{"compound": "C₂F₆S", "space_group": "P2₁/m", "system": "4 GPa", "method": "HSE06+D3(BJ)", "remark": "without LO-TO splitting", "maximum zone-center phonon frequency (no LO-TO splitting) [cm^-1]": 1901}
{"compound": "Zr₂TiO", "space_group": "C2/c", "method": "GGA-PBEsol", "density of states within about 0.4 eV of the Fermi energy [states/eV per atom]": 0.708, "GH [GPa]": 33.34, "Hill-averaged Young's modulus [GPa]": 92.87, "highest Gamma-point phonon wavenumber of the calculated cell [cm^-1]": 491.1, "ΔE_mix vs. R3̄c Zr₃O and R3̄c Ti₃O [meV/atom]": 40.64, "Poisson's ratio (Voigt–Reuss–Hill average)": 0.393}
{"compound": "ordered Ta₀.₅Nb₀.₅", "space_group": "Cmme", "method": "HSEsol", "volume per atom [Å3/atom]": 17.6}
{"compound": "wurtzite GaAs", "method": "GGA-PBEsol", "highest Gamma-point phonon wavenumber of the calculated cell [cm^-1]": 263.7}
{"compound": "Cs2Ac2Se3S", "space_group": "Pm", "method": "r²SCAN", "static dielectric constant": 11.2}
{"compound": "In₂SSeTe", "space_group": "P2₁/m", "method": "rVV10", "frequency of the lowest Γ-point optical mode (negative values denote imaginary frequencies) [cm^-1]": -39.23}
{"compound": "K2YBiS4", "space_group": "P2/m", "system": "+1.5% uniaxial strain along [100]", "method": "r²SCAN", "E_strained − E_unstrained [meV/atom]": 1.404, "σ (uniaxial, tension positive) [GPa]": 1.135}
{"compound": "ScAg", "space_group": "Cmcm", "method": "HSE", "calculated bandgap [eV]": 0.00}